* NbRu<sub>2</sub>Ni (P4/mmm), Zr<sub>Nb</sub> center, substituted fraction x = 1/8: r2SCAN+SOC electronic density of states near the Fermi level (within about 0.4 eV) 0.800 states/eV per atom
* La<sub>2</sub>Ga<sub>2</sub>Sn (P4/mbm): r2SCAN+SOC electronic density of states near the Fermi level (within about 0.4 eV) 0.524 states/eV per atom